* α-cristobalite SiO2(101) with 4.9 single Si-OH groups per nm², reaction O-Fe(C5H5)* + H2S → O-Fe(SH)* + CpH (co-reactant's ligand exchange; following O-H* + FeCp2 → O-Fe(C5H5)* + CpH; the grafted Fe is bonded to one O and one OH of the surface), slab model with a 1.63 nm² lateral cell: transition-state theory on RPBE//r2SCAN+rVV10 (remark: r2SCAN+rVV10 missed its lab check on barriers) log10 of the rate of crossing the barrier in s⁻¹ (from the gas at 1 Torr, per free site, 100 °C) -3.4, log10 of the rate of crossing the barrier in s⁻¹ (from the gas at 1 Torr, per free site, 200 °C) -2.3, log10 of the rate of crossing the barrier in s⁻¹ (from the gas at 1 Torr, per free site, 300 °C) -1.5, log10 of the rate of crossing the barrier in s⁻¹ (from the gas at 1 Torr, per free site, 400 °C) -0.9
* monoclinic ordered In0.125Al0.875N in Cm, substitutional rhenium on the aluminum site, atomically ordered alloy, substitution at the 4b Wyckoff site, 4 neighbouring N atoms, average site–N distance 1.90 Å: HSE06 emission width at 300 K (electron capture at charge +2) 0.58 eV
* amorphous indium-zinc oxide (1:5 In:Zn), O atom (bonded to 2 In and 3 Zn; to 2 In and 1 Zn without the defect; 3.03 Å from the defect) at an O vacancy holding one H (charge +1; as H on metal; the missing O was bonded to 1 In and 3 Zn; nearest metals Zn at 2.1 Å, Zn at 2.2 Å, Zn at 2.4 Å, In at 2.4 Å and Zn at 3.1 Å): HSE06 on r2SCAN geometries (remark: such values missed their lab check; a learned potential made the glass) quadrupole coupling C_Q of ¹⁷O 4.03 MHz
* amorphous indium-gallium oxide (1:5 In:Ga), O atom (bonded to 1 In and 2 Ga; 2.87 Å from the defect) at an O vacancy (charge +2; the missing O was bonded to 1 In and 2 Ga; nearest metals Ga at 2.1 Å, In at 2.3 Å, Ga at 3.1 Å, Ga at 3.5 Å and In at 3.6 Å): HSE06 on r2SCAN geometries (remark: such values missed their lab check; a learned potential made the glass) quadrupole coupling C_Q of ¹⁷O 5.16 MHz
* adlayer of cod on Al/Cu-terminated η2-CuAl(001) (axes b < c < a), 1.48 nm² cell, cod: 1,5-cyclooctadiene: rev-vdW-DF2 (remark: not checked against measurements; a forced packing, past saturation) mean adsorption energy per adsorbate (negative if bound) (3.4 per nm²) -0.86 eV, mean adsorption energy per adsorbate (negative if bound) (4.1 per nm²) -0.15 eV
* one Ne atom on free-standing monolayer 1H-MoS2 with two neighbouring S vacancies in the upper face, permeation TS: r2SCAN+rVV10 (remark: bonds of the sheet break open; new bonds form within the sheet) height above the sheet's mid-plane -1.24 Å, lateral distance from the defect's centre 0.67 Å, Bader charge of Ne -0.10 e, shortest distance from the guest Ne to the sheet's S 2.36 Å, shortest distance from the guest Ne to the sheet's Mo 2.44 Å, widening of the opening (mean in-plane move of the nearest S atoms away from the guest) 0.50 Å
* hexagonal TaN in P-6m2, substitutional gallium on the nitrogen site: PBEsol on r2SCAN geometries (remark: not checked against measurements; may not be converged with the cell's size) solution energy (against bulk Ga and N2) 8.43 eV
* zircon-type HfSiO4, aluminum–aluminum defect pair (Al_Si–Al_Si), charge -1, spin 1/2, about Cs symmetry, nucleus: O with 1 Si at 1.63 Å and 2 Hf at 2.11 to 2.30 Å, 2.79 Å from the atom with the most spin, mean of 2 alike: r2SCAN on HSE06 geometries (remark: this charge is never the stable one) quadrupole coupling eQVzz/h of ¹⁷O 2.54 MHz, net spin on the atom (in its Voronoi cell) 0.034 electrons
* bare Si0.5Ge0.5(100) with buckled dimers (p(2×2)), etch step (*Ge)(*GeBr)(*Si)SiBr → (*Ge)(*Si)SiBr2 + *Ge (Br moving from its neighbour; once the site has reacted with 1 Br2), simulation box with 1.22 nm² in-plane area: r2SCAN+rVV10 (remark: its k-points omit Γ, so the gap may be too wide; one random arrangement of the alloy) highest occupied level of the slab (before the step, relative to vacuum) -5.63 eV, lowest unoccupied level of the slab (before the step, relative to vacuum) -4.96 eV
* Cl substituting for Si at the coincidence interface of tetragonal MoSi2(110) with Ru(0001), interfacial solute density of one atom per 1.24 nm², 7:19 surface cells in coincidence at 4.2°, ruthenium layer strained by 1.6% and 1.3%: RPBE (remark: not checked against measurements; an idealized interface, with no sites tried inside the Ru) segregation energy from a substitutional site in bulk MoSi2 (negative if bound) (most stable site) -1.39 eV
* reaction MoH2(EtCp)2* → MoH2(cyclo[C(CH2CH2)CHCHCHCH])(EtCp)* + H* on Mo(110) precovered with 9.1 NH per nm², slab area 1.75 × 10⁻¹⁴ cm² per cell: rev-vdW-DF2 (remark: the layer has a lower arrangement that the search missed; the program warned about an electronic state; the layer rearranges into a higher form than its reference, and a lower one may exist) C-H distance in the transition state (breaking bond) 1.58 Å, magnitude of the transition state's imaginary frequency (rigid slab) 945 cm-1, net Bader charge on the adsorbate in the transition state -1.75 e, zero-point correction to the forward barrier -0.15 eV
* amorphous HfO2 on an amorphous InGaZnO4 substrate, Hf atom (bonded to 6 O at 1.99 to 2.23 Å; 5.5 Å from the defect's centre; 1.0 Å into the amorphous HfO2 from the interface) at a Ga vacancy with added 2 H (charge -1; 4.0 Å into the amorphous InGaZnO4 from the interface) in a stack: r2SCAN ΔSCF on HSE06 geometries (remark: atoms' shifts narrowly missed their lab check; one small model of the interface; includes a wider rearrangement of the stack; the passivant doesn't stay bonded at the defect; the frozen core made Hf's shifts 21% too large in test molecules) core-level Hf 4f binding-energy shift (relative to the same atom without the defect) -0.83 eV
* a (101) superlattice of rutile TiO2 and HfO2, 1 and 3 cation planes in turn, stress-free, space group Pc, the ideal rutile cell's axes: LDA (remark: the same calculation in PBEsol on the r2SCAN+rVV10 structure missed its lab check) optical permittivity along a 5.04, optical permittivity along b 5.13, optical permittivity along c 5.75
* F/H-terminated GaN(10-10) (F on every top Ga, H on every top N) with 8.1 HF nm⁻² adsorbed, reaction HF(g) → HF(surface, split or whole), periodic surface cell, 0.99 nm² in area: HSE06//r2SCAN+rVV10 (remark: not checked against measurements; a rebuilt layer, which a real surface needn't reach) mean reaction energy (from zero up to this coverage) -0.63 eV, mean reaction energy (from 6.1 per nm² up to this coverage) -0.64 eV
* third transition state in the aqueous cleavage of the Si-N bond of Si(NH2)(OH)2-N(SiH3)2 (a cluster model of silicon nitride) by HO2⁻ (keeping its O-O bond), 3 further explicit waters, etchant at 1 mol/L, associative path; at this point: Si-O forms: B3LYP-D4/C-PCM Si-N distance (bond to the leaving group) 1.792 Å, magnitude of the imaginary frequency 108 cm-1, Si-O distance (forming bond) 2.599 Å, angle between the forming bond and the bond to the leaving group 171 degrees
* H2O* + F* → HF* + OH* step on the (100) surface of Ir: harmonic transition-state theory on rev-vdW-DF2 (remark: this method missed its lab check on barriers; a lower minimum lies just before the saddle) log10 of the forward rate constant in s⁻¹ (200 °C, per site at unit coverages) 13.0, log10 of the forward rate constant in s⁻¹ (300 °C, per site at unit coverages) 13.0, log10 of the forward rate constant in s⁻¹ (400 °C, per site at unit coverages) 12.7